DFT results

| formula | system | method | remark | intrinsic Ec from the steepest slope of the path (forward) [MV/cm] | intrinsic switching field from the maximum slope of the energy path, backward [MV/cm] |
|---|---|---|---|---|---|
| noncentrosymmetric orthorhombic Pca2₁ polymorph of ZrO2 | (011) film at +1% biaxial strain, uniform polarization reversal through the tetragonal structure | r²SCAN+rVV10 | this method missed its lab check; real films switch at far lower fields | 10.5 | 10.5 |
| Ca and Hf co-doped wurtzite AlN (16.7% and 16.7% of cation sites, respectively) | (0001) film at +2% biaxial strain, one quasi-random Al32Ca8Hf8N48 cell, uniform polarization reversal through the layered hexagonal structure | r²SCAN | the same calculation in r2SCAN+rVV10 missed its lab check; real films switch at far lower fields | 21.2 | 21.4 |
| polar orthorhombic (Pca21) Hf0.5Zr0.5O2 with Ba on 3.12% of the cation sites and compensating vacancies on 1.56% of the O sites | (001) film at +3% biaxial strain, one quasi-random Zr16Hf15BaO63 cell, uniform polarization reversal with oxygen crossing the cation planes, through Pbcm | r²SCAN+rVV10 | this method missed its lab check; real films switch at far lower fields | 15.3 | 15.3 |